Calculated properties

## SrCoMoN3 in P21/c
r²SCAN results
density: 5.40 g/cm³
energy above competing phases: 57 meV/atom
cohesive energy: 5.03 eV/atom

## LiH in F-43m
r2SCAN+rVV10 results
density: 0.67 g/cm³
energy above competing phases: 55 meV/atom
cohesive energy: 2.40 eV/atom
observed: LiH (Fm-3m): cohesive energy = 112.5 kcal/mol, or 2.439 eV per atom (298 K); LiH (rock-salt, Fm-3m): density = 0.8 g/cm³

## tetragonal Mn1 Ru1 Tc3 V3 in P4mm
r2SCAN+rVV10 results
density: 9.26 g/cm³
energy above competing phases: 22 meV/atom
cohesive energy: 5.96 eV/atom
states at Fermi level: 0.61 per eV per atom

## cubic Ba2 Ga4 Ge13 in Fd-3m, no spin
r²SCAN results
density: 5.28 g/cm³
cohesive energy: 3.71 eV/atom

## monoclinic Co1 Na2 Sn5 in C2
r²SCAN results
density: 5.57 g/cm³
cohesive energy: 2.90 eV/atom
states at Fermi level: 0.217 per eV per atom

## monoclinic Cu2 Ni2 O5 in C2/m
r2SCAN+U results
density: 6.17 g/cm³
states at Fermi level: 0.133 per eV per atom

## monoclinic Al1 In1 Nb1 Se5 in C2
r2SCAN+rVV10 results
density: 5.05 g/cm³
energy above competing phases: 34 meV/atom
cohesive energy: 4.21 eV/atom

## rhombohedral N4 Si2 Ti1 in R-3
r²SCAN results
density: 3.31 g/cm³
cohesive energy: 6.06 eV/atom

## GeV2S5 in P-4m2
r2SCAN+rVV10 results
density: 3.69 g/cm³
energy above competing phases: 26 meV/atom
cohesive energy: 4.57 eV/atom

## monoclinic Li2 N5 Ta1 Zr2 in C2/m
r²SCAN results
density: 6.58 g/cm³
cohesive energy: 6.14 eV/atom

## LiMgSc5V2N8 in P2/m
r²SCAN results
density: 4.38 g/cm³
energy above competing phases: 92 meV/atom
cohesive energy: 5.84 eV/atom

## cubic cobalt pernitride in Pa-3
GGA-PBEsol results
density: 6.35 g/cm³
energy above competing phases: 145 meV/atom
states at Fermi level: 0.57 per eV per atom

## Cu3SnS8 in R-3
r2SCAN+rVV10 results
density: 4.52 g/cm³
energy above competing phases: 83 meV/atom
cohesive energy: 3.58 eV/atom
states at Fermi level: 0.41 per eV per atom

## ScZr3Fe2Ru2Sn4 in Pm
r²SCAN results
density: 7.93 g/cm³
cohesive energy: 5.06 eV/atom
states at Fermi level: 0.517 per eV per atom

## OI-titanium dioxide
r²SCAN results
density: 4.78 g/cm³
energy above competing phases: 87 meV/atom
cohesive energy: 6.69 eV/atom
observed: density = 4.14 g/cm³ (brookite, specific gravity of mineral); TiO2 (phase not stated): cohesive energy = 6.59 eV per atom (atomization enthalpy at 298 K, from measured heats, thermochemical cycle)

## hexagonal B3 Ru7 in P6$_{3}$mc
r²SCAN results
density: 10.84 g/cm³
energy above competing phases: 72 meV/atom
cohesive energy: 6.41 eV/atom
states at Fermi level: 0.81 per eV per atom
observed: density = 10.789 g/cm³ (X-ray)

## orthorhombic Ba2 Ge1 O3 in Pnma
r²SCAN results
density: 5.94 g/cm³
energy above competing phases: 65 meV/atom
cohesive energy: 5.21 eV/atom

## monoclinic Cu1 Ir2 Mg1 Y1 Zn1 in Cm
r²SCAN results
density: 10.59 g/cm³
energy above competing phases: 7 meV/atom
cohesive energy: 4.78 eV/atom
states at Fermi level: 0.43 per eV per atom

## Rh4O3 in P2/c
r²SCAN results
density: 9.55 g/cm³
energy above competing phases: 95 meV/atom
cohesive energy: 4.87 eV/atom
states at Fermi level: 0.50 per eV per atom

## orthorhombic O6 Ti1 W2 in Pbcn
r2SCAN+U results
density: 8.45 g/cm³
energy above competing phases: 32 meV/atom

## orthorhombic As1 Sb1 Se1 Te2 in Pnma
r2SCAN+rVV10 results
density: 5.88 g/cm³
energy above competing phases: 17 meV/atom
cohesive energy: 2.82 eV/atom

## monoclinic C2 Cr1 Mn4 in C2/c
r²SCAN results
density: 6.75 g/cm³
energy above competing phases: 56 meV/atom
cohesive energy: 4.53 eV/atom
states at Fermi level: 0.46 per eV per atom

## orthorhombic Cu2 Ru1 Te3 in Pmn2$_{1}$
r2SCAN+rVV10 results
density: 8.10 g/cm³
energy above competing phases: 47 meV/atom
cohesive energy: 3.94 eV/atom
states at Fermi level: 0.17 per eV per atom

## monoclinic Bi1 O5 Y2 in P2$_{1}$
r2SCAN+rVV10 results
density: 6.72 g/cm³
energy above competing phases: 49 meV/atom
cohesive energy: 6.07 eV/atom

## rhombohedral Ba3 O9 Re2 in R-3m
HSE results
density: 7.83 g/cm³

## orthorhombic Hf2 Li2 N5 Nb1 in Cmcm, no spin
r²SCAN results
density: 7.93 g/cm³
cohesive energy: 6.09 eV/atom

## tetragonal Nb5 S2 in I4/mmm
r2SCAN+rVV10 results
density: 7.32 g/cm³
energy above competing phases: 48 meV/atom
cohesive energy: 6.39 eV/atom
states at Fermi level: 0.68 per eV per atom

## ZnHfN in Pmma
r²SCAN results
density: 11.46 g/cm³
energy above competing phases: 64 meV/atom
cohesive energy: 5.42 eV/atom
states at Fermi level: 0.28 per eV per atom

## tetragonal Rh3 Sn1 in I4/mmm
r²SCAN results
density: 11.77 g/cm³
energy above competing phases: -9 meV/atom
cohesive energy: 5.18 eV/atom
states at Fermi level: 0.64 per eV per atom

## tetragonal Al1 Ge2 Mg1 Mn2 in P4/nmm
r²SCAN results
density: 5.17 g/cm³
energy above competing phases: 30 meV/atom
cohesive energy: 3.48 eV/atom
states at Fermi level: 0.31 per eV per atom

## rhombohedral Co1 Mn2 Y1 in R-3m
r²SCAN results
density: 6.31 g/cm³
energy above competing phases: 125 meV/atom
cohesive energy: 3.87 eV/atom
states at Fermi level: 0.76 per eV per atom

## TiTaO4 in P-421m
r2SCAN+U results
density: 7.10 g/cm³
energy above competing phases: -51 meV/atom